Calculated properties

crystal; symmetry; theory; magnetic moment [μB per atom]
La3Mn4Al4; I4/mmm, No. 139; DFT (r2SCAN); 0.00